First-principles data

MACE-MPA-0 (machine-learned potential) run on hexagonal Be3LaYAs4 (space group No. 187) (remark: doubtful: the cell and its end members may not have kept one structure) finished: mixing enthalpy with respect to P-6m2 Be3La2As4 and P-6m2 Be3Y2As4 = 4.324 meV per atom
r2SCAN+rVV10 run on monoclinic Sn2PtS3Se3 (space group No. 8), 2D form, 1 layer finished: enthalpy of formation = -0.44 eV atom⁻¹
PET-MAD-S 1.6 (machine-learned potential) run on orthorhombic TiCoSi (010) surface (space group No. 62), 7.3 Å film finished: surface energy per unit area = 2.90 J m⁻²
PET-MAD-S 1.6 (machine-learned potential) run on hcp ruthenium (0001) surface (space group No. 194), 6.4 Å film finished: surface energy per unit area = 2.83 J m⁻²